DFT results

Co4NiPt (No. 31), (2,2) superlattice / SOGGA / magnetic moment: 1.29 μB/atom
Mo2IrCo (No. 139) / HSE06 hybrid DFT / volume: 13.6 Å^3/atom
ordered Ba0.5Ca0.5Mg2Sb2 (No. 65), (1,1) superlattice / DFT (PBEsol) / median optical transition energy: 2.594 eV
Ti4Zn2ON (No. 12), (2,2) superlattice / r2SCAN meta-GGA / volume: 12.6 Å^3/atom
HfRhPdAg (No. 47) / DFT-LDA / calculated band gap Eg: 0.00 eV
aluminum diboride (AlB2) (No. 191) / r2SCAN meta-GGA / bulk modulus B: 193 GPa [experimental value: bulk modulus 170 GPa]
Hf3Nb3Si2 (No. 148), (2,2) superlattice / r2SCAN meta-GGA / calculated density: 10.08 g/cm^3 / mean nearest-neighbour (NN) spacing: 2.628 Å / unit-cell edge length a: 7.412 Å / unit-cell parameter c: 18.08 Å / mean separation ⟨d⟩ between niobium and its 14 closest neighbors: 3.028 Å / mean separation ⟨d⟩ between hafnium and its 14 closest neighbors: 3.058 Å
CsRbAgCuTe2 (No. 187), (2,2) superlattice / PET-MAD-S 1.6 (machine-learned potential) / E_f: -0.73 eV atom⁻¹
AsTe (No. 225) / DFT (PBEsol) / volume: 25.0 Å^3/atom
SrMgBi (No. 139) / SOGGA / E_f: -0.64 eV atom⁻¹
Ca2Ni3CuGe2 (No. 156) / v2-sregTM / N(E) within ~0.4 eV of EF: 0.518 states/eV per atom
SiGeO4 (P2221), 4 + 4 superlattice / DFT (PBEsol) / volume: 15.5 Å^3/atom
WPd2Au (No. 166) / r²SCAN+D3(BJ)-ATM / calculated band gap Eg: 0.00 eV
SrAgIn2Sn (No. 107) / vdW-DF-cx / N(E) within ~0.4 eV of EF: 0.263 states/eV per atom
ordered GeSe0.25S0.25Te0.5 (No. 6), (1,1) superlattice / rev-vdW-DF2 / onset energy of strong light absorption (abs. coeff. 10/μm): 0.914 eV / optical reflectance for 589 nm light: 51.45 % / refractive index at 589 nm: 4.991 / absorption index k at 589 nm: 2.286 / refractive index at 193 nm: 0.961 / absorption index k at 193 nm: 1.931
VWBC (Pmm2), 2 + 2 superlattice / SCAN / N(E) within ~0.4 eV of EF: 0.442 states/eV per atom